Computed values

crystal	space group	system	method	theoretical energy gap [eV]
BClBrI	P21/m, #11	-0.5% biaxial strain in the (010) plane	PBE0	5.3
NaGaTe2	P-4m2, #115	+1% biaxial strain in the (001) plane, other dimensions held	HLE17	0.7
VPd3	Pm-3m	+1% biaxial strain in the (001) plane	rSCAN	0.0
PdNi3Ge2	P4mm, #99	-	WC	0.0